DFT results

Na2GeSSe2 in Cmc21, no. 36 by PET-MAD-S 1.6 (machine-learned potential) (remark: without LO-TO splitting) => top optical phonon 360 cm-1
OsTa4 in I4/m, no. 87 by PET-OMat-S (machine-learned potential) (remark: without LO-TO splitting) => top optical phonon 195 cm-1
NbTaHf in P3m1, no. 156 by PBEsol (remark: without LO-TO splitting) => top optical phonon 141 cm-1
Nb5P in Cmmm by PET-OMat-S (machine-learned potential) (remark: without LO-TO splitting) => top optical phonon 267 cm-1